DFT results

formula; symmetry; case; method; remark; ΔHf [eV atom⁻¹]
monoclinic Hf4Se5Te3; Cm, No. 8; ordered Cm structure with 33% unlike-atom pairs; RPBE; doubtful: it includes the strain energy of another functional's geometry; -1.06
tetragonal LiScNi2O4; P4/mmm, No. 123; -; PBEsol; doubtful: it includes the strain energy of another functional's geometry; -1.83